With LAK on r2SCAN geometries, we obtain for an O atom (bonded to 4 In; 2.79 Å from the defect) at interstitial H (charge -1; as H on metal; nearest metals In at 1.9 Å, In at 2.0 Å, In at 2.2 Å, In at 3.2 Å and Zn at 3.3 Å) in amorphous oxide of In and Zn in the atomic ratio 5:1 (remark: such values missed their lab check; a learned potential made the glass; usually not the lowest form at this charge) a NQCC C_Q for ¹⁷O of 2.03 MHz.
Calculations on an O atom (neighbours Ga at 1.80 Å (which has 4 O), In at 2.15 Å (5 O), In at 2.19 Å (5 O); 2.53 Å from the defect) at an O vacancy holding one H (charge +1; as H on metal; the missing O was bonded to 1 In, 2 Ga and 1 Zn; nearest metals Ga at 1.8 Å, Zn at 2.0 Å, Ga at 2.3 Å, In at 2.6 Å and In at 3.3 Å) in amorphous 2:1:3 indium-gallium-zinc oxide with HSE06 on r2SCAN geometries (remark: such values missed their lab check; a learned potential made the glass) yield a NQCC C_Q for ¹⁷O of 5.85 MHz and a η<sub>Q</sub> of 0.45.
With r2SCAN with semicore states, we obtain for an O atom (bonded to 1 In and 2 Zn at 1.88 to 2.12 Å) in amorphous oxide of In and Zn in the atomic ratio 1:2 (defect-free, quenched sample 2) (remark: such values missed their lab check; a learned potential made the glass) a NQCC C_Q for ¹⁷O of 3.74 MHz.
Calculations on an O atom (bonded to 2 In and 2 Ga; 3.49 Å from the defect) at interstitial H (charge +1; as a hydroxyl; nearest metals Zn at 2.3 Å, Zn at 2.3 Å, In at 2.6 Å, Ga at 2.8 Å and In at 3.0 Å) in amorphous 2:1:1 indium-gallium-zinc oxide with HSE06 on r2SCAN geometries (remark: such values missed their lab check; a learned potential made the glass) yield a NQCC C_Q for ¹⁷O of -3.02 MHz.
Calculations on an O atom (bonded to 3 In; to 4 In without the defect; 3.01 Å from the defect) at an O vacancy holding one H (charge -1; as H on metal; the missing O was bonded to 2 In and 1 Ga; nearest metals Ga at 1.8 Å, In at 2.2 Å, In at 2.5 Å, Ga at 3.2 Å and In at 3.5 Å) in a-InGaZnO<sub>4</sub> at a low density of 5.24 g/cm³ with LAK on r2SCAN geometries (remark: such values missed their lab check; a learned potential made the glass; metals trap two of the electrons, and in HSE06 such forms are almost never as stable as charge +1; includes a lasting rearrangement of the glass) yield a NQCC C_Q for ¹⁷O of 4.98 MHz.
Calculations on an O atom (neighbours Zn at 1.84 Å (which has 4 O), Zn at 1.84 Å (4 O), In at 2.11 Å (4 O); H at 2.26 Å; 2.26 Å from the defect) at an O vacancy holding one H (charge -1; as H on metal; the missing O was bonded to 1 In and 3 Zn; nearest metals In at 1.4 Å, Zn at 1.8 Å, Zn at 2.1 Å, Zn at 2.7 Å and Zn at 3.3 Å) in amorphous oxide of In and Zn in the atomic ratio 1:3 with DFT-r2SCAN (remark: such values missed their lab check; a learned potential made the glass; it may ionize in a larger cell; metals trap two of the electrons, and in HSE06 such forms are almost never as stable as charge +1) yield a NQCC C_Q for ¹⁷O of 5.91 MHz and a η<sub>Q</sub> of 0.24.
Calculations on an O atom (bonded to 2 In and 1 Ga; 2.47 Å from the defect) at interstitial H (charge -1; as H on metal; nearest metals In at 1.9 Å, In at 2.0 Å, Ga at 2.8 Å, Ga at 3.0 Å and In at 3.5 Å) in amorphous 3:2:1 indium-gallium-zinc oxide with HSE06 on r2SCAN geometries (remark: such values missed their lab check; a learned potential made the glass; the structure isn't a minimum in HSE06; usually not the lowest form at this charge) yield a NQCC C_Q for ¹⁷O of 5.46 MHz.
With LAK on r2SCAN geometries, we obtain for an O atom (bonded to 2 In, 1 Ga and 1 Zn; 3.87 Å from the defect) at interstitial H (charge -1; as H on metal; nearest metals In at 1.7 Å, In at 2.1 Å, In at 3.1 Å, Ga at 3.2 Å and Ga at 3.4 Å) in amorphous 4:1:1 indium-gallium-zinc oxide (remark: such values missed their lab check; a learned potential made the glass; usually not the lowest form at this charge) a NQCC C_Q for ¹⁷O of 2.10 MHz.
Calculations on an O atom (bonded to 2 Ga and 1 Zn at 1.81 to 1.91 Å) in amorphous 1:1:2 indium-gallium-zinc oxide (defect-free, quenched sample 4) with r2SCAN with semicore states (remark: such values missed their lab check; a learned potential made the glass) yield a NQCC C_Q for ¹⁷O of 5.92 MHz.
Calculations on an O atom (bonded to 3 In and 1 Ga; to 4 In without the defect; 3.00 Å from the defect) at an O vacancy holding one H (charge -1; as H on metal; the missing O was bonded to 3 In and 1 Ga; nearest metals In at 2.0 Å, Ga at 2.1 Å, In at 2.5 Å, In at 3.3 Å and In at 3.6 Å) in amorphous In-Ga oxide (In:Ga = 3:1) with HSE06 on r2SCAN geometries (remark: such values missed their lab check; a learned potential made the glass; it may ionize in a larger cell; metals trap two of the electrons, and in HSE06 such forms are almost never as stable as charge +1; includes a lasting rearrangement of the glass) yield a NQCC C_Q for ¹⁷O of 2.61 MHz.
With LAK on r2SCAN geometries, we obtain for an O atom (bonded to 2 In and 1 Ga; 3.77 Å from the defect) at an O vacancy (charge +2; the missing O was bonded to 3 In and 1 Ga; nearest metals In at 2.2 Å, Ga at 2.3 Å, In at 2.5 Å, In at 2.6 Å and Ga at 3.8 Å) in amorphous oxide of In and Ga in the atomic ratio 1:1 (remark: such values missed their lab check; a learned potential made the glass) a NQCC C_Q for ¹⁷O of -2.88 MHz.
Calculations on an O atom (bonded to 4 In; 3.00 Å from the defect) at interstitial H (charge +1; as a hydroxyl; nearest metals In at 2.7 Å, In at 2.7 Å, In at 2.8 Å, In at 3.1 Å and In at 3.3 Å) in amorphous In<sub>2</sub>O<sub>3</sub> with HSE06 on r2SCAN geometries (remark: such values missed their lab check; a learned potential made the glass; includes a lasting rearrangement of the glass) yield a NQCC C_Q for ¹⁷O of -3.32 MHz.
Calculations on an O atom (bonded to 1 Ga and 3 Zn; 2.80 Å from the defect) at an O vacancy (charge +2; the missing O was bonded to 4 Zn; nearest metals Zn at 2.3 Å, Zn at 2.7 Å, Zn at 2.8 Å, Zn at 3.4 Å and Zn at 3.7 Å) in amorphous oxide of Ga and Zn in the atomic ratio 1:5 with DFT-r2SCAN (remark: such values missed their lab check; a learned potential made the glass) yield a NQCC C_Q for ¹⁷O of 2.74 MHz and a η<sub>Q</sub> of 0.25.
Calculations on an O atom (bonded to 3 Ga; 3.30 Å from the defect) at interstitial H (charge +1; as a hydroxyl; nearest metals Zn at 2.2 Å, Zn at 2.4 Å, Zn at 2.5 Å, Ga at 2.7 Å and Zn at 2.9 Å) in amorphous oxide of Ga and Zn in the atomic ratio 2:1 with LAK on r2SCAN geometries (remark: such values missed their lab check; a learned potential made the glass) yield a NQCC C_Q for ¹⁷O of 3.52 MHz.
Calculations on an O atom (bonded to 4 In; 2.90 Å from the defect) at interstitial H (charge +1; as a hydroxyl; nearest metals Zn at 2.5 Å, Zn at 2.6 Å, In at 2.7 Å, In at 3.0 Å and Zn at 3.3 Å) in amorphous 5:1:6 indium-gallium-zinc oxide with DFT-r2SCAN (remark: such values missed their lab check; a learned potential made the glass) yield a NQCC C_Q for ¹⁷O of -2.39 MHz and a η<sub>Q</sub> of 0.72.
Calculations on an O atom (bonded to 1 In, 2 Ga and 1 Zn; 3.46 Å from the defect) at interstitial H (charge +1; as a hydroxyl; nearest metals Zn at 2.4 Å, Ga at 2.4 Å, In at 2.7 Å, Zn at 3.1 Å and In at 3.1 Å) in amorphous 1:3:2 indium-gallium-zinc oxide with LAK on r2SCAN geometries (remark: such values missed their lab check; a learned potential made the glass) yield a NQCC C_Q for ¹⁷O of 1.51 MHz.
Calculations on an O atom (bonded to 2 In, 1 Ga and 1 Zn; 2.79 Å from the defect) at an O vacancy holding two H (charge +2; as one H on metal and a hydroxyl; the missing O was bonded to 4 In; nearest metals In at 2.1 Å, In at 2.3 Å, In at 2.6 Å, In at 2.6 Å and In at 3.3 Å) in amorphous 4:2:3 indium-gallium-zinc oxide with DFT-r2SCAN (remark: such values missed their lab check; a learned potential made the glass; the sign means little, as η is near 1) yield a NQCC C_Q for ¹⁷O of -2.62 MHz and a η<sub>Q</sub> of 0.91.
With LAK on r2SCAN geometries, we obtain for an O atom (bonded to 3 Zn at 1.86 to 1.88 Å) in amorphous 1:1:4 indium-gallium-zinc oxide (defect-free, quenched sample 2) (remark: such values missed their lab check; a learned potential made the glass) a NQCC C_Q for ¹⁷O of 4.22 MHz.
Calculations on an O atom (bonded to 1 Ga and 2 Zn at 1.80 to 1.89 Å) in amorphous In-Ga-Zn oxide (In:Ga:Zn = 1:3:6) (defect-free, quenched sample 2) with r2SCAN with semicore states (remark: such values missed their lab check; a learned potential made the glass) yield a NQCC C_Q for ¹⁷O of 3.11 MHz.
With DFT-r2SCAN, we obtain for an O atom (bonded to 2 In and 2 Ga at 1.89 to 2.25 Å) in amorphous In-Ga-Zn oxide (In:Ga:Zn = 1:4:1) (defect-free, quenched sample 2) (remark: such values missed their lab check; a learned potential made the glass) a NQCC C_Q for ¹⁷O of 1.68 MHz and a η<sub>Q</sub> of 0.73.
With HSE06 on r2SCAN geometries, we obtain for an O atom (bonded to 3 In and 1 Ga; 2.85 Å from the defect) at interstitial H (charge +1; as a hydroxyl; nearest metals In at 2.4 Å, In at 2.5 Å, In at 2.6 Å, Ga at 3.1 Å and In at 3.1 Å) in amorphous In-Ga-Zn oxide (In:Ga:Zn = 3:1:1) (remark: such values missed their lab check; a learned potential made the glass; the sign means little, as η is near 1) a NQCC C_Q for ¹⁷O of 1.53 MHz.
Calculations on an O atom (bonded to 3 In and 1 Zn; 3.17 Å from the defect) at interstitial H (charge -1; as a hydroxyl; nearest metals Zn at 2.5 Å, In at 2.7 Å, In at 2.8 Å, Ga at 2.9 Å and Zn at 2.9 Å) in amorphous In-Ga-Zn oxide (In:Ga:Zn = 2:2:1) with DFT-r2SCAN (remark: such values missed their lab check; a learned potential made the glass; it may ionize in a larger cell; metals trap two of the electrons, and in HSE06 such forms are almost never as stable as charge +1; includes a lasting rearrangement of the glass) yield a NQCC C_Q for ¹⁷O of 2.58 MHz and a η<sub>Q</sub> of 0.86.
Calculations on an O atom (bonded to 1 In and 2 Ga; 2.70 Å from the defect) at an O vacancy holding two H (charge +2; as one H on metal and a hydroxyl; the missing O was bonded to 1 In, 2 Ga and 1 Zn; nearest metals Zn at 1.8 Å, In at 2.0 Å, Ga at 2.4 Å, Ga at 2.8 Å and Ga at 3.2 Å) in amorphous 1:2:1 indium-gallium-zinc oxide with HSE06 on r2SCAN geometries (remark: such values missed their lab check; a learned potential made the glass; includes a lasting rearrangement of the glass) yield a NQCC C_Q for ¹⁷O of 5.65 MHz.
With HSE06 on r2SCAN geometries, we obtain for an O atom (bonded to 1 Ga and 3 Zn; 3.92 Å from the defect) at interstitial H (charge -1; as H on metal; nearest metals Zn at 1.7 Å, Zn at 1.7 Å, Zn at 2.8 Å, Ga at 2.8 Å and Zn at 3.1 Å) in amorphous oxide of Ga and Zn in the atomic ratio 1:2 (remark: such values missed their lab check; a learned potential made the glass; usually not the lowest form at this charge; the sign means little, as η is near 1) a NQCC C_Q for ¹⁷O of -2.57 MHz.